HSE predicts that KBaMnO4 (space group Pnma) has a calculated smallest direct band-gap energy Eg,dir of 3.59 eV.

r²SCAN gives Y4Pt3Sn (space group Pmm2) an occupation n_4d per Y atom of 2.0, a centroid of the occupied Y 4d PDOS (EF = 0) of -2.48 eV, an occupation n_5d per Pt atom of 9.0, a centroid of the occupied Pt 5d PDOS (EF = 0) of -3.39 eV, an occupation n_5s per Sn atom of 1.3 and a centroid of the occupied Sn 5s PDOS (EF = 0) of -7.76 eV.

r2SCAN+rVV10 gives Cd3MgRbSb3 (space group Pmm2, no. 25) an a-axis electron effective mass of 0.14 m0, an electron effective mass me* along the b direction of 0.15 m0 and an electron effective mass along [001] of 9.7 m0.

r²SCAN predicts that InZn2Zr2 (space group P4/mbm, no. 127) has a free-carrier plasma energy without interband screening of 2.69 eV, a smallest principal value of unscreened ħω_p of 2.36 eV, a position of the lowest plasmon resonance of 6.21 eV, a solar-weighted absorptance of an optically thick sample of 45 %, a daylight transmission at 10 nm thickness of 23 % and a width of the photon-energy range with hyperbolic dispersion of 0.00 eV.

r²SCAN predicts that ZnIr2Rh6 (space group C2/m, no. 12) has an average volume per atom of 13.8 Å³/atom.

r2SCAN+rVV10 gives Y4CBiSb (space group Cmcm, no. 63) an occupation n_4d per Y atom of 2.0, an occupation n_2p per C atom of 3.3, a centroid of the occupied C 2p PDOS (EF = 0) of -2.73 eV, an occupation n_6s per Bi atom of 1.6, a centroid of the occupied Bi 6s PDOS (EF = 0) of -11.69 eV and an occupation n_6p per Bi atom of 3.8.

r²SCAN gives InZn2Ca8 (space group Imm2, no. 44) a magnetisation μ0M of 0.033 T and a spin polarisation P(EF) of -63 %.

r2SCAN+U predicts that Fe3OF5 (space group C2/m, no. 12) has a second-order elastic constant C11 of 189 GPa, a second-order elastic constant C12 of 66.8 GPa, a second-order elastic constant C13 of 118 GPa, a second-order elastic constant C22 of 202 GPa, a second-order elastic constant C23 of 71.4 GPa and a second-order elastic constant C33 of 197 GPa.